Calculated properties

isolated slab with 6 metal-atom layers built from bulk P21/c ZrO2 in the (-111) orientation, bare, doped with 1 Nb for Zr and 1 N for O per 44 Å² cell, dopants in the middle layers by LDA on r2SCAN+rVV10 geometries (remark: not checked against measurements) -> solution energy of Nb taking up monoclinic NbON and giving off monoclinic ZrO2 0.599 eV per Nb, vacuum-level step change abs(ΔE_vac(doped) − ΔE_vac(undoped)) 0.04 eV